At the r²SCAN level, monoclinic LaPdAu<sub>3</sub> (space group No. 11) shows a mean interband ε2 from 800 to 2500 nm of 40.
At the r²SCAN level, tetragonal Y<sub>2</sub>VNi<sub>9</sub> (space group No. 123) shows a mean interband ε2 from 800 to 2500 nm of 38.
According to r²SCAN, triclinic RhGe<sub>4</sub>P<sub>4</sub> (space group No. 1) has a mean interband ε2 from 800 to 2500 nm of 11.
According to r²SCAN, tetragonal TiPdPtGa (space group No. 119) has a mean interband ε2 from 800 to 2500 nm of 42.
According to r²SCAN, trigonal Rh<sub>3</sub>CuGa<sub>2</sub> (space group No. 164) has a mean interband ε2 from 800 to 2500 nm of 21.
According to r²SCAN, trigonal ScPd<sub>2</sub>InGa<sub>2</sub> (space group No. 164) has a mean interband ε2 from 800 to 2500 nm of 33.
According to r²SCAN, tetragonal ScTiGa<sub>2</sub> (space group No. 123) has a mean interband ε2 from 800 to 2500 nm of 24.
At the r²SCAN level, tetragonal CaAuAl<sub>6</sub> (space group No. 123) shows a mean interband ε2 from 800 to 2500 nm of 30.
According to r²SCAN, orthorhombic La<sub>4</sub>NiIr<sub>3</sub> (space group No. 25) has a mean interband ε2 from 800 to 2500 nm of 32.
According to r²SCAN, Hf2Au (space group I4/mmm) has a mean interband ε2 from 800 to 2500 nm of 31.
According to r²SCAN, rhombohedral La<sub>2</sub>Co (space group No. 166) has a mean interband ε2 from 800 to 2500 nm of 30.
According to r²SCAN, tetragonal ZrRhPdZn (space group No. 119) has a mean interband ε2 from 800 to 2500 nm of 24.
At the r²SCAN level, orthorhombic Sc<sub>3</sub>Ag<sub>4</sub>Ge<sub>4</sub> (space group No. 71) shows a mean interband ε2 from 800 to 2500 nm of 21.
At the r²SCAN level, orthorhombic TaVW (space group No. 74) shows a mean interband ε2 from 800 to 2500 nm of 25.
According to r²SCAN, tetragonal Pd<sub>5</sub>CuSb (space group No. 123) has a mean interband ε2 from 800 to 2500 nm of 30.
At the r²SCAN level, orthorhombic YPd<sub>6</sub>Au<sub>6</sub> (space group No. 71) shows a mean interband ε2 from 800 to 2500 nm of 39.